Computed values

With r²SCAN on r²SCAN+rVV10 geometries, we obtain for a surface Mo atom (bonded to 10 Mo, and to O of the adsorbate; 0.1 Å above the adsorbate-free surface's top heavy atom) beside intact adsorbed BuOH on clean Mo(110) (adsorption density 0.89 nm⁻²) a ground-state QTAIM charge of Mo of 0.19 e and an atoms-in-molecules (AIM) charge on Mo with the core vacancy present and its charge counted of -0.24 e.